Simulation summary

## Na2ScBiSb (P4/nmm, #129), under 1 GPa
DFT-PBEsol results
volume: 29.1 Å^3/atom